Simulation summary

In the lab, Ag2O2 (P21/c) shows a formation enthalpy of -24.3 kJ/mol, or -0.063 eV/atom (single crystal, 298 K). AgO (P4₂/mmc) was studied in DFT (PBEsol) (remark: doubtful), where its formation energy from the elements equals -0.12 eV atom⁻¹.

Within DFT (PBEsol), AlCaGa₃ (I-4m2) is found to have a formation energy from the elements of -0.37 eV atom⁻¹.

Within DD-RSH-CAM, Ba₃Nb₂O₉Sr (P-3m1) (ε = +3% along [11-20], all other strain components zero) is found to have a computed Eg (direct) of 5.691 eV.

Within SOGGA, CdNa₂Se₂ (P3m1) is found to have a mh* (harmonic average over directions) of 0.239 m_e.

SrLaAg2Pb2 (P-3m1) was studied in HSE06 hybrid DFT, where its formation energy from the elements equals -0.53 eV atom⁻¹.

Pd₃Pt₆ScY₂ (C2/m) (-0.75% biaxial strain parallel to (010)) was studied in HSE06 hybrid DFT, where its V/N equals 16.5 Å³/atom.

Heusler MgPd₂Sb was studied in r2SCAN meta-GGA, where its V/N equals 17.1 Å³/atom.

AgIn₂ (Fm-3m) was studied in r2SCAN meta-GGA, where its formation energy from the elements equals -0.06 eV atom⁻¹.

BaLa₂Mg₃ (P4/mmm) was studied in r2SCAN meta-GGA, where its density equals 3.901 g/cm^3, its mean NN distance equals 3.508 angstrom, its lattice parameter along the a axis equals 4.075 angstrom, its c equals 12.51 angstrom and its average of the 14 shortest interatomic distances from the Ba site equals 3.945 angstrom.

As measured, unstrained CSi (2H, P63mc) has a band gap of 3.3 eV. wurtzite CSi (+2.25% shear, axes [11-20] and [1-100]) was studied in DD-RSH-CAM, where its computed E_gap equals 3.40 eV.

BeGeN₂ (I-42d) (+2.4% biaxial strain parallel to (001)) was studied in HSE06+BSE, where its BSE refractive index at 589 nm equals 2.347.

AuCuK₂S₂ (C2/m) was studied in r2SCAN+D3(BJ) (remark: without LO-TO splitting), where its highest-frequency Γ mode without LO–TO splitting equals 402 cm⁻¹.

Within MACE-MPA-0 (machine-learned potential), Al₂BaBi₂O₇ (R32) ((0001) biaxial strain, ε∥ = +1.5%, ε⊥ = 0) is found to have an elastic strain energy of 3.607 meV/atom and an average in-plane normal stress (+ tensile, − compressive) of 2.019 GPa.

Ag₂BaGa₂Sr (P-3m1) was studied in DFT (PBEsol), where its min. optical phonon freq. at Γ (imag. as negative) equals 62.20 cm⁻¹.

Au₂InSn₃ (P-4m2) was studied in MACE-MPA-0 (machine-learned potential) (remark: without LO-TO splitting), where its highest-frequency Γ mode without LO–TO splitting equals 132 cm⁻¹.

Within optB86b-vdW, B₆HfTi₂ (P6/mmm) (lattice parameters set to HfZr₂B₆ values) is found to have an average DOS within approximately ±0.2 eV of the Fermi level of 0.151 states/eV per atom.